gas-phase ligand exchange Ni(dmap)2 + SiH(CH3)3 → NiH(dmap) + Si(CH3)3(OCH(CH2N(CH3)2)(CH3)), dmap: 1-dimethylamino-2-propoxide by ωB97X-D3(BJ) => activation entropy at 298 K and 1 bar (from separated reactants, singlet path) -192.3 J/(mol K), zero-point contribution to the activation enthalpy (from separated reactants, singlet path) 6.4 kJ/mol